Within HSE06, Ti3SbO2 (P-3m1) is found to have a computed E_g of 0.00 eV.